Computed values

When a surface Cu atom (bonded to H and 9 Cu, and to Si of the adsorbate; 0.1 Å above the adsorbate-free surface's top heavy atom; one of 2 alike) beside intact adsorbed (di-sec-butylamino)silane on bare Cu(111) (coverage 1.14 per nm²) is calculated with PBEsol ΔSCF on r2SCAN+rVV10 geometries (remark: its lab check passed, but had no case like this), the Cu 2p3/2 binding energy (referenced to the Fermi level, calibrated to one measured line) is 933.33 eV and the EB(Cu 2p3/2) − EB(substrate Cu 2p3/2) is 0.52 eV.
We ran HSE06 ΔSCF on r2SCAN+rVV10 geometries on a surface Cu atom (bonded to 2 H and O, and to Si of the adsorbate; 0.3 Å below the adsorbate-free surface's top heavy atom) beside reacted SiH3(NiPr2) (split into C6H16NSi (on Cu and O) and H (on Cu)) on pristine Cu2O(111) (θ = 0.81 nm⁻²) (remark: its lab check passed, but had no case like this; another termination may be more stable; the surface is metastable, as it has a lower form; includes a rearrangement of the slab; its calibration, in a metal, may not carry over; other products may be lower; less sure for a transition metal in a compound) and found that its Cu 2p3/2 core-level binding energy (CLBE, from the surface's pre-adsorption vacuum level, aligned to one measured peak) is 938.21 eV.